Task: estimate the r²SCAN result for an O atom (neighbours Ga at 1.84 Å (which has 4 O), Ga at 1.89 Å (4 O), Ga at 1.95 Å (5 O); 2.71 Å from the defect) at an O vacancy (charge 0; the missing O was bonded to 3 Ga; nearest metals Ga at 1.5 Å, Ga at 1.8 Å, Ga at 2.4 Å, Ga at 2.9 Å and In at 3.6 Å) in amorphous indium-gallium oxide (1:5 In:Ga) (remark: such values missed their lab check; a learned potential made the glass).
Answer: ¹⁷O quadrupolar coupling constant C_Q 6.28 MHz and electric field gradient asymmetry parameter 0.37

Q: What does r²SCAN give for a •N=Si2 center near the Si3N4 interface with polar GaN surfaces (5.3 Å from the Ga-face GaN (0001) interface (interface 1) into the amorphous Si3N4) (remark: one site in one model; shallow levels aren't counted)?
A: The lowest-energy charge state with the Fermi level at the GaN valence band edge is 1 e and the q(EF = E_CBM), GaN is -1 e.

Task: estimate the r2SCAN+rVV10 result for the band of the bend of OH bonded to Zn (one mode per cell) at the reacting site after the step O-H* + HfCl4 → O-HfCl3* + HCl on hydroxylated (0001) face of wurtzite-phase ZnO with bridging OH at an areal density of 5.6 nm⁻² (slab model with a cell area of 1.1 nm²) (remark: such values missed their lab check in r2SCAN+rVV10; the slab has an unscreened polarization field; the product may have lower forms).
Answer: harmonic wavenumber 724 1/cm and vibrational wavenumber in the harmonic approximation with hydrogen exchanged for deuterium 546 1/cm

Task: estimate the PBEsol ΔSCF on r2SCAN+rVV10 geometries result for a C atom (in C2H6N; bonded to 3 H and N; 2.3 Å above the adsorbate-free surface's top heavy atom) of reacted Ti(NMe2)4 (split into C6H18N3Ti (on N and Si) and C2H6N (on Si)) on clean (0001) surface of β-Si3N4 (0.67 nm⁻² coverage) (remark: not checked against measurements; the surface is metastable, as it has a lower form; other products may be lower).
Answer: shift of the C 1s binding energy relative to C bonded to 3 H and N in gaseous Ti(NMe2)4, mean over 8 alike atoms 0.19 eV

Q: What does HSE give for Si-site Co in zinc-blende carborundum (total magnetic moment 4 μB for q = -1 and 3 μB for q = -2) (remark: the spin is unsure; such values missed their lab check)?
A: The reorganization energy in charge state -1, from the optimized geometry of charge state -2 is 0.25 eV, the Huang–Rhys factor S for relaxation in charge state -1 from the geometry of charge state -2 is 2.8, the accepting-mode phonon energy ħΩ for charge state -1, along the -1/-2 configuration coordinate is 81 meV, the reorganization energy in charge state -2, from the optimized geometry of charge state -1 is 0.25 eV, the Huang–Rhys factor S for relaxation in charge state -2 from the geometry of charge state -1 is 2.7 and the accepting-mode phonon energy ħΩ for charge state -2, along the -1/-2 configuration coordinate is 81 meV.

Q: What does r²SCAN give for an O atom (bonded to 1 In, 2 Ga and 1 Zn; 3.46 Å from the defect) at interstitial H (charge +1; as a hydroxyl; nearest metals In at 2.6 Å, Zn at 2.7 Å, In at 2.8 Å, Zn at 2.9 Å and In at 3.0 Å) in a-In–Ga–Zn–O with cation ratio In:Ga:Zn = 1:2:1 (remark: not checked against measurements; a learned potential made the glass; without the cell's charged background, about 0.2 eV higher per unit of positive charge; with the core hole its sign may differ)?
A: The initial-state O 1s binding energy relative to the average for oxygen in the defect-free film is -0.10 eV and the initial-state chemical shift of the O 1s XPS binding energy from the same atom's defect-free value is -0.06 eV.

Q: What does r2SCAN on r2SCAN+rVV10 geometries give for one Ar atom in Y2O3 in non-crystalline form (single-cell bottleneck, center-to-nearest-atom distance 1.89 Å in the pristine glass, closest approach 2.43 Å between Ar and O) (remark: not checked against measurements; a learned potential made the glass; bonds of the glass change; the gas only turns or shifts at the saddle; the barrier is only a lower bound for its path; a lower path may be missing)?
A: The gas permeation barrier, taken as the maximum insertion energy along the easiest path through the glass with respect to the free gas is 4.28 eV and the bottleneck energy of the easiest diffusion path through the glass, relative to the most stable site is 2.91 eV.

Q: What does HISS give for the Ge_2O≡Ge• dangling bond with added NH2, near the Al2O3/Ge(001) interface (interface 1 (Al2O3 on the upper Ge(001) face), 0.8 Å into the Ge) (remark: one site in one model; shallow levels aren't counted; a lower structure may be missing; the passivant also bonds to other atoms)?
A: The equilibrium charge state for any Fermi level position in the Ge gap is 0.00 e.

Q: What does HSE give for a regular Ge-Ge bond with 2 added F atoms near the GeO2/Ge(001) interface (located in Ge, interface 1 at a distance of 1.1 Å) (remark: one site in one model; one charge is only metastable; includes a wider rearrangement of the stack; this method missed its lab check)?
A: The +2/+1 trap level above the germanium valence band edge is -0.10 eV, the +2/0 trap level above the germanium valence band edge is -0.62 eV and the +1/0 trap level above the germanium valence band edge is -1.13 eV.

Q: What does HISS give for Sr on Zr's site in monoclinic ZrO2 (P21/c) (net spin 1 μB at charge +1 and 0 μB at charge 0) (remark: the same atoms are lower as another defect; the host also self-traps holes; such barriers missed their lab check, and real ones can be far lower)?
A: The classical barrier to hole trapping by the defect in charge state 0, from configuration-coordinate curves is 0.01 eV and the nonradiative hole capture barrier in the Marcus approximation, charge state 0 before capture is 0.01 eV.

Task: estimate the RPBE on rescaled r2SCAN geometries result for a free-standing 2.27 nm thick (110) film of RuSi (Pm-3m) (11 atomic layers, 300 K, current along [1-10]) (remark: not checked against measurements).
Answer: ballistic conductance per unit width 13.4 G₀/nm, G_ballistic/A 0.453 ×10¹⁵ S/m², conductance per unit cross section relative to bulk in the ballistic limit 1.03 and conductivity ratio σ/σ_bulk assuming equal, constant relaxation times 0.803

Task: estimate the DD-PBE0 on HSE06 geometries result for Hf-site Sc complexed with O-site N in orthorhombic hafnium(IV) oxide (Pca2_1) (charge +3, spin 1/2, on the O site with 3 Hf at a mean 2.10 Å, about C1 symmetry, nucleus: O with 1 N at 1.34 Å, 1 Sc at 2.14 Å and 2 Hf at 2.36 to 2.81 Å, 1.34 Å from the atom with the most spin) (remark: the electron may be partly the host's own).
Answer: ¹⁷O Fermi contact term -18.2 MHz, A_dip(¹⁷O) (A∥ = A_iso + 2A_dip) -35.3 MHz, e²qQ/h for ¹⁷O -12.1 MHz and atomic spin population (Voronoi partitioning) 0.192 electrons